First-principles data

tetragonal yttrium ruthenium rhodium carbide (YRuRh₂C) (P4/mmm) | LDA | density of states within about 0.2 eV of the Fermi level 0.647 states/eV per atom
cubic Li-Pd-Sn compound LiPd₂Sn (Fm3̄m) | BEEF-vdW | density of states within about 0.2 eV of the Fermi level 0.410 states/eV per atom | mean Fermi velocity 8.561 10⁵ m/s
Y2ZrAs3 (I4/mmm) | LDA | density of states within about 0.2 eV of the Fermi level 0.285 states/eV per atom
tetragonal ordered Hf₁.₅Zr₀.₅Rh (P4/mmm) | r2SCAN | density of states within about 0.2 eV of the Fermi level 0.728 states/eV per atom | Drude plasma energy (mean over directions) 4.254 eV | Drude plasma energy (in the basal plane) 4.716 eV | Drude plasma energy (along c) 3.131 eV | resistivity times mean free path, ρλ (mean over directions) 12.82 10⁻¹⁶ Ω m² | resistivity times mean free path, ρλ (in the basal plane) 10.56 10⁻¹⁶ Ω m²
hexagonal Ti₃Ru₃BP₂ (P6̄2m), keeping the Sc₃Ru₃BP₂ lattice | r2SCAN | density of states within about 0.2 eV of the Fermi level 0.921 states/eV per atom
rhombohedral strontium platinum germanide (SrPtGe₂) (R3̄m) | HSE06 | density of states within about 0.2 eV of the Fermi level 0.257 states/eV per atom | mean Fermi velocity 8.482 10⁵ m/s
Cu2In3 (P-3m1) | PBEsol | density of states within about 0.2 eV of the Fermi level 0.379 states/eV per atom | elastic constant C11 100.3 GPa | elastic constant C12 73.56 GPa | elastic constant C13 58.48 GPa | elastic constant C33 103.2 GPa | elastic constant C44 9.36 GPa
tetragonal In-Sn-Pb compound In₂SnPb (I4̄m2), -2% uniaxial strain parallel to [010] | SOGGA | density of states within about 0.2 eV of the Fermi level 0.521 states/eV per atom | energy relative to the unstrained cell 0.717 meV/atom | uniaxial stress, positive in tension -0.636 GPa
hexagonal Ba-Au-Sn compound BaAuSn (P6̄m2) | HSE06 | density of states within about 0.2 eV of the Fermi level 0.500 states/eV per atom | mean Fermi velocity 5.631 10⁵ m/s
RuRhInSn (F-43m) | SOGGA11 | density of states within about 0.2 eV of the Fermi level 0.593 states/eV per atom | mean Fermi velocity 3.439 10⁵ m/s | shear modulus (Hill average) 44.23 GPa | Young's modulus (Hill average) 120.9 GPa | elastic constant C11 196.6 GPa | elastic constant C12 129.2 GPa
ZrWSe2Te2 (P2/m) | rev-vdW-DF2 | density of states within about 0.2 eV of the Fermi level 0.589 states/eV per atom
Ge2Si3C3 (P3m1) | MS-PBEl | density of states within about 0.2 eV of the Fermi level 0.222 states/eV per atom
tetragonal platinum aluminum silicide (Pt₅AlSi) (P4/mmm) | r2SCAN | density of states within about 0.2 eV of the Fermi level 0.435 states/eV per atom
orthorhombic dicalcium cuprate (Ca₂CuO₃) (Immm), (100) plane strained biaxially by -1% | PBEsol | density of states within about 0.2 eV of the Fermi level 0.114 states/eV per atom | energy relative to the unstrained cell 2.927 meV/atom | mean in-plane stress, positive in tension -3.901 GPa
Hf2GeN (P63/mmc), -2.4% biaxial strain in the (0001) plane | LAK | density of states within about 0.2 eV of the Fermi level 0.326 states/eV per atom | energy relative to the unstrained cell 13.21 meV/atom | mean in-plane stress, positive in tension -5.737 GPa
orthorhombic Ca-Ni-Ga compound CaNiGa₂ (Cmcm), keeping the CaZnGa₂ lattice | r2SCAN | density of states within about 0.2 eV of the Fermi level 0.502 states/eV per atom
monoclinic iridium rhodium silicide (Ir₅RhSi₄) (C2/m), +3.6% (001) biaxial strain, out-of-plane dimension fixed | r²SCAN+SOC | density of states within about 0.2 eV of the Fermi level 0.235 states/eV per atom
NiAs-type titanium(II) sulfide, (101̄0) plane strained biaxially by -1.6% | r²SCAN+rVV10 (remark: doubtful: the average over energy may be far from the value at the Fermi level itself, and can even change the other way) | density of states within about 0.2 eV of the Fermi level 0.595 states/eV per atom
hexagonal Mg-Sc-Cu compound MgScCu (P6̄2m), keeping the MgScRh lattice | PBEsol | density of states within about 0.2 eV of the Fermi level 0.947 states/eV per atom
tetragonal Sr-Zn-Al compound SrZn₃Al (I4mm) | LDA | density of states within about 0.2 eV of the Fermi level 0.477 states/eV per atom
Ge6SiC (R3m), +1% uniaxial strain along [0001], other dimensions held | r²SCAN+rVV10 | density of states within about 0.2 eV of the Fermi level 0.059 states/eV per atom | energy relative to the unstrained cell 1.256 meV/atom | uniaxial stress, positive in tension 2.033 GPa
trigonal Zr₄Si₂CN (P3̄m1) | PBEsol | density of states within about 0.2 eV of the Fermi level 0.358 states/eV per atom
hexagonal Sc-Zr-Ni-Al compound ScZrNi₄Al₂ (P6̄m2) | BLYP | density of states within about 0.2 eV of the Fermi level 0.756 states/eV per atom
rhombohedral lead ruthenium fluoride (PbRuF₆) (R3̄), keeping the PbMnF₆ lattice | r2SCAN (remark: doubtful: the run may have ended in a false, metastable or unconverged electronic or spin state) | density of states within about 0.2 eV of the Fermi level 0.600 states/eV per atom | spin polarisation near the Fermi level -100 %
cubic Au-In compound Au₃In (Pm3̄m) | HSE06 | density of states within about 0.2 eV of the Fermi level 0.262 states/eV per atom | mean Fermi velocity 14.52 10⁵ m/s
rhombohedral Ba-Ag-Zn compound BaAgZn₂ (R3m) | r²SCAN+SOC | density of states within about 0.2 eV of the Fermi level 0.547 states/eV per atom | mean Fermi velocity 5.729 10⁵ m/s
cubic Mo-Nb-In compound MoNb₆In (Pm3̄) | MS2 (remark: doubtful) | density of states within about 0.2 eV of the Fermi level 0.750 states/eV per atom
tetragonal CaNi₄AsP₂ (P4/mmm) | r²SCAN+rVV10 | density of states within about 0.2 eV of the Fermi level 0.588 states/eV per atom
tetragonal LaRu₂GeP (I4mm), +2% (001) biaxial strain, out-of-plane dimension fixed | PBEsol | density of states within about 0.2 eV of the Fermi level 0.435 states/eV per atom | energy relative to the unstrained cell 16.38 meV/atom | mean in-plane stress, positive in tension 7.267 GPa
BaNi2P4 (Immm) | rMS-RPBEl | density of states within about 0.2 eV of the Fermi level 0.291 states/eV per atom
tetragonal Sr₂MnO₂Cl₂ (I4/mmm), -0.8% uniaxial strain parallel to [001] | PBEsol | density of states within about 0.2 eV of the Fermi level 0.323 states/eV per atom | spin polarisation near the Fermi level -71.88 % | largest spin moment on one atom 3.486 μB | energy relative to the unstrained cell 0.253 meV/atom | uniaxial stress, positive in tension -0.559 GPa
PtAgCu2 (I4/mmm) | rev-vdW-DF2 | density of states within about 0.2 eV of the Fermi level 0.275 states/eV per atom | mean Fermi velocity 8.727 10⁵ m/s